compound, space group, system, theory, remark, result
MnS, -, "(001) film, about 12 Å thick", GGA-PBEsol, not the ground state, density of states N(E) averaged over approximately EF ± 0.2 eV 0.610 states/eV per atom; spin polarization P close to the Fermi level -24.14 %; maximum site-projected spin moment 3.970 μB
GaScAl2O6, P21/c, -, GGA-PBE, -, mh* (harmonic average over directions) 1.341 m₀; isotropic shear modulus μ (Hill approximation) 41.70 GPa; VRH-averaged elastic modulus E 115.4 GPa; ω_max(Γ) of the simulation cell 771.1 1/cm
AlAs₃In₃P, Pm, -, GGA-PBE, -, isotropic shear modulus μ (Hill approximation) 29.86 GPa; VRH-averaged elastic modulus E 75.98 GPa; mixing enthalpy with respect to Pmm2 In₄PAs₃ and Pmm2 Al₄PAs₃ 9.319 meV per atom; polycrystalline Poisson's ratio ν (Hill average) 0.272; Vickers hardness predicted by an empirical model 4.508 GPa; polycrystalline longitudinal sound velocity 4.458 km/s
Mo₂Se₈TaW, Pmm2, "neutral V_Mo center (site 1 of 2), 24-atom cell", PBE+D3(BJ), -, density of states N(E) averaged over approximately EF ± 0.4 eV 0.307 states/eV per atom
Au₂Cu₅, C2/m, "(100) surface, 13.1 Å film", GGA-PBEsol, -, work function 4.86 eV
PbSSnTe, R3m, "As_Te center, 1 in 7", r²SCAN, -, lattice parameter a 4.331 angstrom; cell length c 21.50 angstrom; average bond length at the dopant site (6 nearest neighbors) 3.002 angstrom; atomic volume change ΔΩ/Ω0 -1.799 %
MoSe₄Ta, P6̄m2, "neutral Cuᵢ center, 24-atom cell", r2SCAN+rVV10, doubtful, density of states N(E) averaged over approximately EF ± 0.4 eV 0.228 states/eV per atom
N₄Si₃, -, "slab cut parallel to the (0001) plane, about 7 Å thick", GGA-PBE, -, calculated direct band gap 1.958 eV
GeSe₆Sn₂, P3̄1m, -, PBE+D3(BJ), without LO-TO splitting, highest phonon wavenumber at q = 0 (without LO–TO splitting) 256 1/cm
NiSi₂Ti, -, "slab cut parallel to the (001) plane, about 10 Å thick (on the ordered crystal's own axes), with Ta for the outermost Ti", GGA-PBEsol, -, work function 4.13 eV
CrPTi, P6̄2m, -, GGA-PBEsol, -, density of states N(E) averaged over approximately EF ± 0.4 eV 0.575 states/eV per atom
As₂BGa₂Sb, P3m1, -, r2SCAN+D3(BJ)-ATM, -, V/N 21.0 Å3/atom